| Formula | System | Method | Remark | Result |
|---|---|---|---|---|
| isolated neutral Al–Tc atom pair | lowest electronic state found, relative to the separate atoms | scalar-relativistic MP2 | not checked against measurements | interatomic potential energy U(r) at r = 2.2 Å -0.841 eV |
| isolated neutral Ca–Hg atom pair | lowest electronic state found, relative to the separate atoms | scalar-relativistic ωB97M-V | not checked against measurements | interatomic potential energy U(r) at r = 0.3 Å 9123.7 eV; interatomic potential energy U(r) at r = 0.35 Å 6135.6 eV; interatomic potential energy U(r) at r = 0.4 Å 4234.4 eV; interatomic potential energy U(r) at r = 0.45 Å 2997.4 eV; interatomic potential energy U(r) at r = 0.5 Å 2180.6 eV; interatomic potential energy U(r) at r = 0.6 Å 1233.3 eV |
| isolated neutral Cs–Au atom pair | lowest electronic state found, relative to the separate atoms | scalar-relativistic ωB97M-V | not checked against measurements | interatomic potential energy U(r) at r = 1.5 Å 40.19 eV; interatomic potential energy U(r) at r = 1.6 Å 26.16 eV; interatomic potential energy U(r) at r = 1.8 Å 10.63 eV; interatomic potential energy U(r) at r = 2 Å 3.655 eV; interatomic potential energy U(r) at r = 2.2 Å 0.412 eV; interatomic potential energy U(r) at r = 2.4 Å -1.179 eV |
| isolated neutral Ga–Ge atom pair | lowest electronic state found, relative to the separate atoms | scalar-relativistic MP2 | not checked against measurements | interatomic potential energy U(r) at r = 0.7 Å 507.4 eV; interatomic potential energy U(r) at r = 0.8 Å 296.6 eV; interatomic potential energy U(r) at r = 0.9 Å 170.6 eV; interatomic potential energy U(r) at r = 1 Å 101.8 eV; interatomic potential energy U(r) at r = 1.1 Å 62.50 eV; interatomic potential energy U(r) at r = 1.2 Å 39.16 eV |
| isolated neutral Rh–I atom pair | lowest electronic state found, relative to the separate atoms | scalar-relativistic ωB97M-V | not checked against measurements | interatomic potential energy U(r) at r = 1.4 Å 45.34 eV; interatomic potential energy U(r) at r = 1.5 Å 28.17 eV; interatomic potential energy U(r) at r = 1.6 Å 17.03 eV; interatomic potential energy U(r) at r = 1.8 Å 5.028 eV; interatomic potential energy U(r) at r = 2 Å -0.031 eV; interatomic potential energy U(r) at r = 2.2 Å -2.079 eV |
| an isolated pair of neutral Sc and Fe atoms | lowest electronic state found, relative to the separate atoms | scalar-relativistic MP2 | not checked against measurements; far from CCSD(T), as second order isn't enough | interatomic potential energy U(r) at r = 1.1 Å 24.70 eV; interatomic potential energy U(r) at r = 1.2 Å 9.723 eV; interatomic potential energy U(r) at r = 1.3 Å 0.829 eV |
| isolated neutral Cu–Nb atom pair | lowest electronic state found, relative to the separate atoms | scalar-relativistic CCSD(T) | not checked against measurements | interatomic potential energy U(r) at r = 0.7 Å 554.4 eV; interatomic potential energy U(r) at r = 0.8 Å 315.2 eV; interatomic potential energy U(r) at r = 0.9 Å 188.0 eV; interatomic potential energy U(r) at r = 1.5 Å 10.39 eV; interatomic potential energy U(r) at r = 1.6 Å 6.140 eV; interatomic potential energy U(r) at r = 1.8 Å 1.591 eV |
| isolated neutral Fe–Ag atom pair | lowest electronic state found, relative to the separate atoms | scalar-relativistic PBE0 | not checked against measurements | interatomic potential energy U(r) at r = 0.7 Å 568.0 eV; interatomic potential energy U(r) at r = 0.8 Å 331.6 eV; interatomic potential energy U(r) at r = 0.9 Å 203.1 eV; interatomic potential energy U(r) at r = 1 Å 128.7 eV; interatomic potential energy U(r) at r = 1.1 Å 83.25 eV; interatomic potential energy U(r) at r = 1.2 Å 53.86 eV |
| isolated neutral Tl–Bi atom pair | lowest electronic state found, relative to the separate atoms | scalar-relativistic PBE0 | not checked against measurements | interatomic potential energy U(r) at r = 0.45 Å 8596.3 eV; interatomic potential energy U(r) at r = 0.5 Å 6038.4 eV; interatomic potential energy U(r) at r = 0.6 Å 3246.9 eV; interatomic potential energy U(r) at r = 0.7 Å 1875.8 eV; interatomic potential energy U(r) at r = 0.8 Å 1125.1 eV; interatomic potential energy U(r) at r = 0.9 Å 697.6 eV |
| isolated neutral He–Be atom pair | lowest electronic state found, relative to the separate atoms | scalar-relativistic PBE0 | not checked against measurements | interatomic potential energy U(r) at r = 0.05 Å 1801.7 eV; interatomic potential energy U(r) at r = 0.07 Å 1173.6 eV; interatomic potential energy U(r) at r = 0.1 Å 724.3 eV; interatomic potential energy U(r) at r = 0.125 Å 527.9 eV; interatomic potential energy U(r) at r = 0.15 Å 404.0 eV; interatomic potential energy U(r) at r = 0.2 Å 260.4 eV |
| isolated neutral B–Os atom pair | lowest electronic state found, relative to the separate atoms | scalar-relativistic CCSD(T) | not checked against measurements; lacks spin-orbit coupling, which matters here | interatomic potential energy U(r) at r = 0.7 Å 189.9 eV; interatomic potential energy U(r) at r = 0.8 Å 111.0 eV; interatomic potential energy U(r) at r = 0.9 Å 65.50 eV; interatomic potential energy U(r) at r = 1 Å 38.41 eV; interatomic potential energy U(r) at r = 1.1 Å 20.96 eV; interatomic potential energy U(r) at r = 1.2 Å 10.40 eV |
| isolated neutral Be–Sr atom pair | lowest electronic state found, relative to the separate atoms | scalar-relativistic ωB97M-V | not checked against measurements | interatomic potential energy U(r) at r = 0.8 Å 95.66 eV; interatomic potential energy U(r) at r = 0.9 Å 64.25 eV; interatomic potential energy U(r) at r = 1 Å 43.33 eV; interatomic potential energy U(r) at r = 1.1 Å 29.51 eV; interatomic potential energy U(r) at r = 1.2 Å 20.50 eV; interatomic potential energy U(r) at r = 1.3 Å 14.67 eV |
| isolated neutral He–Bi atom pair | lowest electronic state found, relative to the separate atoms | scalar-relativistic ωB97M-V | not checked against measurements | interatomic potential energy U(r) at r = 0.35 Å 779.4 eV; interatomic potential energy U(r) at r = 0.4 Å 553.9 eV; interatomic potential energy U(r) at r = 0.45 Å 403.0 eV; interatomic potential energy U(r) at r = 0.5 Å 299.9 eV |
| isolated neutral Cs–Ta atom pair | lowest electronic state found, relative to the separate atoms | scalar-relativistic CCSD(T) | not checked against measurements; lacks spin-orbit coupling, which matters here; less sure, as one determinant describes the pair poorly | interatomic potential energy U(r) at r = 2 Å 6.260 eV; interatomic potential energy U(r) at r = 2.2 Å 2.736 eV |
| an isolated pair of neutral Na and Cd atoms | lowest electronic state found, relative to the separate atoms | scalar-relativistic r2SCAN | not checked against measurements | interatomic potential energy U(r) at r = 3 Å -0.151 eV |
| isolated neutral Y–Re atom pair | lowest electronic state found, relative to the separate atoms | scalar-relativistic r2SCAN | not checked against measurements; lacks spin-orbit coupling, which matters here | interatomic potential energy U(r) at r = 1.8 Å 1.003 eV; interatomic potential energy U(r) at r = 2 Å -1.581 eV; interatomic potential energy U(r) at r = 2.2 Å -2.556 eV |